Crystal  Symmetry  System  Functional  Remark  Result
bixbyite In2O3  Ia-3  N on O's site next to interstitial H, net spin 1 μB at charge +3 and 0 μB at charge +2, in a metastable form at charge +2  HISS  it has rearranged away from the named sites; one charge is never the lowest (negative U); the pair isn't bound at some charges; such values missed their lab check  vertical photoionization energy (electron release from charge +2) 3.10 eV
baddeleyite-type HfO2  -  defect pair of a Ba-for-Hf substitution and a Ta-for-Hf substitution (BaHf–TaHf), net magnetization 1 μB (q = -2), 2 μB (q = -3)  hybrid DFT (HSE06)  the spin is unsure; the pair isn't bound at some charges; such energies were too low in their lab check  vertical photoionization energy (electron release from charge -3) 0.89 eV
4H-SiC  P63mc  B on C's site next to Mg on Si's site, on the quasi-cubic site of C and the quasi-cubic site of Si, net spin 1 μB at charge -2 and 0 μB at charge -3  DFT (r2SCAN)  the pair isn't bound at some charges; one charge would lose its carrier to a band; such energies were too low in their lab check  vertical photoionization energy (electron release from charge -3) 0.27 eV; vertical emission energy if radiative (hole capture at charge -3) 2.34 eV
rutile TiO2  -  Ta-for-Ti substitution (TaTi), net magnetization 0 μB (q = +1), 1 μB (q = 0)  hybrid DFT (HSE06)  depends on the cell's size; such energies were too low in their lab check  vertical photoionization energy (electron release from charge 0) 1.18 eV